At the rev-vdW-DF2 level, CH3CH2I* → C2H5* + I* on acac-precovered Mo(110) (2.3 acac/nm²) (1.75 nm² cell, acac: acetylacetonate) (remark: the layer has a lower arrangement that the search missed) shows a r(C···I) of the scissile bond in the transition structure of 2.84 angstrom, an absolute value of the transition-state imaginary frequency, frozen slab of 306 cm^-1, a q_Bader(ads) at the TS of -0.43 e and a ZPVE correction to the forward barrier height of -0.08 eV.
According to rev-vdW-DF2, the conversion of adsorbed CH3CH2I to adsorbed C2H5 plus adsorbed iodine on Ru(0001) covered beforehand by 1.3 COD per nm² (1.59 nm² cell, cod: 1,5-cyclooctadiene) (remark: further bonds break past the saddle) has a r(C···I) of the scissile bond in the transition structure of 2.77 angstrom, an absolute value of the transition-state imaginary frequency, frozen slab of 83 cm^-1, a q_Bader(ads) at the TS of -0.16 e and a ZPVE correction to the forward barrier height of -0.09 eV.